Simulation summary

| Formula | Symmetry | Theory | Remark | ΔEf [eV atom⁻¹] | observed |
|---|---|---|---|---|---|
| TaRh | P2_1/m | SCAN+rVV10 | doubtful: it includes the strain energy of another functional's geometry | -0.54 | - |
| PtNi2Ga3 | P4/mmm | DFT-PBEsol | - | -0.43 | - |
| TiZrIn | I4mm | DFT-PBEsol | - | -0.20 | - |
| MgZn4S5 | I-4m2 | DFT (r2SCAN) | - | -1.12 | - |
| Ba2CN2Br2 | C2/m | SevenNet-0+D3(BJ) (machine-learned potential) | - | -1.65 | - |
| TiHgSe2 | R3m | DFT (r2SCAN) | - | -0.97 | - |
| GaGe2Sb | I-42d | N12 | - | 0.03 | - |
| ReO3-type CaHfF6 | - | r2SCAN-L | - | -4.01 | - |
| Ga2Te5 | Cmc2_1 | PET-OMat-S+D3(BJ) (machine-learned potential) | - | -0.21 | - |
| Au2Sb | P6_3/mmc | DFT-PBEsol | - | 0.01 | - |
| RbKBr2 | Fm-3m | hybrid DFT (HSE06) | - | -1.87 | - |
| In4P2AsSb | P-42m | DFT (LDA) | - | -0.14 | - |
| SnGe8C3 | Pmm2 | DFT (r2SCAN) | - | 0.75 | - |
| Pt8Cu | I4/mmm | hybrid DFT (HSE06) | - | -0.09 | - |
| Zr2Pd4ZnAl | P-3m1 | hybrid DFT (HSE06) | - | -0.88 | - |
| SnS2 | Pbcn | WC | doubtful: it includes the strain energy of another functional's geometry | -0.28 | SnS2 (P-3m1): formation enthalpy = -154 kJ/mol (298 K) |
| CuHg2AlS4 | I-42m | hybrid DFT (HSE06) | - | -0.60 | - |
| LiAg4F5 | I4/m | hybrid DFT (HSE06) | doubtful: this method may have relaxed the cell to another structure than the given one | -1.43 | - |
| HfMoGaC | P-3m1 | DFT-PBEsol | - | -0.51 | - |
| Au7Si | Fm-3m | DFT (r2SCAN) | - | 0.12 | - |
| ZrTiAg | P4/mmm | SevenNet-l3i5 (machine-learned potential) | - | -0.09 | - |
| CuCd2GaSe4 | I-4 | SCAN | doubtful: it includes the strain energy of another functional's geometry | -0.59 | - |
| Zr2Ta2Au | I4/mmm | r2SCAN+D3(BJ)-ATM | - | -0.23 | - |
| SrVNO2 | Ima2 | mBEEF | - | -2.31 | - |
| Ca2Ir | Fm-3m | DFT (r2SCAN) | - | -0.24 | - |
| BeMgCd2Te3Se | Cm | r2SCAN-L | - | -0.65 | - |
| Ta2GaB | R3m | r2SCAN+rVV10 | doubtful: it includes the strain energy of another functional's geometry | -0.51 | - |
| Ge3SeS5 | R3 | DFT (LDA) | doubtful: it includes the strain energy of another functional's geometry | -0.33 | - |
| Mg3SOSe | Cc | SCAN+rVV10 | - | -1.92 | - |
| Ta2RuAl | Immm | MS0 | - | -0.38 | - |
| SrScAgTe3 | Cmcm | AM05 | doubtful: it includes the strain energy of another functional's geometry | -1.07 | - |
| WMoTaC3 | P-6 | DFT (r2SCAN) | - | -0.24 | - |